NbO (Pm3̄m), neutral niobium vacancy, 24 atoms/cell | GGA-PBE (remark: doubtful: the average over energy may be far from the value at the Fermi level itself, and can even change the other way) | electronic density of states near the Fermi level (within about 0.4 eV): 0.362 states/eV per atom
IrPdGe (P4/nmm), bismuth substitutional on germanium, 1 in every 8 substituted | GGA-PBEsol | substitutional energy: 1.12 eV
CsIO₃ (R3m), neutral oxygen self-interstitial, 35 atoms per supercell, pure elements as reference | GGA-PBE (remark: doubtful: it includes the strain energy of another functional's geometry) | defect formation enthalpy ΔHf: 1.19 eV
SnCu, slab cut parallel to the (101̄0) plane, approximately 11 Å thick, with Bi on the outermost Sn sites | GGA-PBE | E_vac − EF: 4.12 eV
In₄TeSe₂S (Pm) | RPBE (remark: doubtful: it includes the strain energy of another functional's geometry) | formation enthalpy: -0.44 eV atom⁻¹
Cd2Hg3Se2Te3 (Imm2), (100) surface, 6.8 Å film | GGA-PBE | computed lowest direct bandgap: 1.000 eV
(101) NiIn₂ surface (I4/mcm), 10.5 Å slab | r²SCAN (remark: doubtful: it includes the strain energy of another functional's geometry) | surface energy σ: 0.79 J/m^2
H₄CdZnO₄ (P2/m), neutral hydrogen vacancy (site 2 of 2), 30 atoms/cell | HSE06+D3(BJ) | computed widest band gap in the vicinity of the Fermi level: 2.374 eV | computed electronic gap between occupied and empty levels: 1.199 eV | total spin magnetic moment of the cell: 1 μB | largest local spin magnetic moment μ_spin: 0.593 μB
TiVO₄ (Cmmm), neutral titanium vacancy, 24 atoms per supercell, pure elements as reference | GGA-PBE | defect formation enthalpy ΔHf: 7.71 eV
Hf₂CS (R3̄m), neutral antisite hafnium on the sulfur sublattice, 28 atoms/cell | GGA-PBE | average nearest-neighbor outward relaxation at the defect site: 0.036 Å | maximum host-atom displacement Δr_max: 0.266 Å
Mo2C (P-3m1), (11-20) surface, 7.7 Å film | PET-MAD-S 1.6 (machine-learned potential) | surface energy σ: 3.13 J/m^2
CdSc2O4 (R3m) | MACE-MPA-0 (machine-learned potential) | cell volume per atom: 13.9 Å^3/atom
Ge₅Sn₂C₅ (Pm) | PBE+D3(BJ) | electronic density of states near the Fermi level (within about 0.4 eV): 0.215 states/eV per atom
Tl₂O (R3̄m), ultrathin sheet, 3-layer | LDA | cleaving energy: 0.30 J/m^2
(100) Mg₃SSeTe surface (Imm2), 6.4 Å slab | PBE+D3(BJ) | ionization potential (IP): 5.32 eV
TaNb2P3 (P-6m2), Mn substituting for Nb, 1 in 8 | PET-OMat-S (machine-learned potential) | substitutional energy: 1.77 eV
(110) Fe₂CoNi₂ surface (I4/mmm), 7.0 Å slab | EAM (force field) | surface energy σ: 1.79 J/m^2
AlAs, slab cut parallel to the (001) plane, approximately 8 Å thick, with Sb on the outermost Al sites | LDA | computed band gap: 0.00 eV
(101̄0) CsMgCl₃ surface (P6₃/mmc), 18.7 Å slab | LDA | ionization potential (IP): 6.28 eV
Al₂NP (P3m1) | GGA-PBE | cell volume per atom: 15.3 Å^3/atom
BaSrSb₆ (P4/mmm) | GGA-PBE | cell volume per atom: 30.6 Å^3/atom
MgIn₂Se₄ (R3̄m), ultrathin sheet, 2-layer | r2SCAN+rVV10 | conduction band minimum below the vacuum level: 4.68 eV
calcite-type AlBO₃, silicon substitutional on boron, 1 in every 8 substituted | GGA-PBEsol | cell length a: 4.520 Å | c lattice constant: 13.79 Å | average nearest-neighbor distance at the 3-coordinate dopant site: 1.650 Å | atomic volume change ΔΩ/Ω0: 2.433 %
MnP-type NiSi (Pnma), (100) surface, 10.3 Å film | AM05 | E_vac − EF: 4.67 eV; vs expt.: NiSi (Pnma): work function 4.7 eV